First-principles data

* LaFeS3 (Pnma): r²SCAN total magnetic moment per atom 0.63 Bohr magnetons per atom
* KNaMnCl6 (C2), spins up-up-down: GGA-PBEsol total magnetic moment per atom 0.11 Bohr magnetons per atom
* FeCo5Ga2 (I4/mmm): GGA-PBEsol total magnetic moment per atom 1.11 Bohr magnetons per atom
* Fe5Co2Ni (R3m), +2.4% biaxial strain in the (0001) plane: HSE total magnetic moment per atom 2.48 Bohr magnetons per atom
* NbMoTi2O8 (C222), -4.5% biaxial strain in the (001) plane: r²SCAN total magnetic moment per atom 0.24 Bohr magnetons per atom
* Ni2MnFe (Pmmm): vdW-DF-cx (remark: doubtful) total magnetic moment per atom 1.07 Bohr magnetons per atom
* NbRu2Fe (P4/mmm): r²SCAN total magnetic moment per atom 1.13 Bohr magnetons per atom
* PuTl3 (Pm-3m), +4.5% biaxial strain in the (111) plane, other dimensions held: DFT-LDA total magnetic moment per atom 0.00 Bohr magnetons per atom
* MnFe5CoGe (P2/m), +2% biaxial strain in the (100) plane: HSE total magnetic moment per atom 2.50 Bohr magnetons per atom
* WCr2PtC (P4/mmm), +1% biaxial strain in the (001) plane, other dimensions held: r²SCAN total magnetic moment per atom 0.00 Bohr magnetons per atom
* scheelite GdNbO4: GGA-PBEsol total magnetic moment per atom 1.17 Bohr magnetons per atom
* Mn3Ni2Cu (P3m1): GGA-PBEsol total magnetic moment per atom 0.09 Bohr magnetons per atom
* Co5Pd4Ni (P3m1), +2% uniaxial strain along [1-100]: GGA-PBEsol (remark: doubtful) total magnetic moment per atom 1.09 Bohr magnetons per atom
* Ni2MnGa (I4/mmm): PBEsol+SOC total magnetic moment per atom 1.00 Bohr magnetons per atom; vs experimental value: Ni2MnGa (Fm-3m): saturation moment per atom 1 μB (bulk samples)
* Ni5AuIn2 (I4/mmm): r²SCAN total magnetic moment per atom 0.10 Bohr magnetons per atom
* BaV3O8 (C2/m), +1% biaxial strain in the (001) plane: BEEF-vdW total magnetic moment per atom 0.08 Bohr magnetons per atom
* hexagonal Co3N, -1.5% biaxial strain in the (11-20) plane: vdW-DF2 total magnetic moment per atom 0.49 Bohr magnetons per atom
* TaWMo2Co12 (P-6m2), -1% biaxial strain in the (0001) plane: GGA-PBEsol total magnetic moment per atom 0.14 Bohr magnetons per atom
* Eu2Au4GaGe3 (P-4m2): MS-B86bl total magnetic moment per atom 1.36 Bohr magnetons per atom
* LaCo (P6_3/mmc), -0.5% biaxial strain in the (0001) plane: DFT-LDA (remark: doubtful) total magnetic moment per atom 0.23 Bohr magnetons per atom
* Cr2Cu2SbS6 (C2/m), spins parallel: DFT-LDA total magnetic moment per atom 0.45 Bohr magnetons per atom
* β-O (R-3m), at 0.5 GPa: TPSSh total magnetic moment per atom 1.00 Bohr magnetons per atom
* C30H15IN9 (P1): HSE06+D3(BJ) total magnetic moment per atom 0.02 Bohr magnetons per atom
* C4H12Br4FeP (F-43m), -1% biaxial strain in the (001) plane: DFT-LDA total magnetic moment per atom 0.23 Bohr magnetons per atom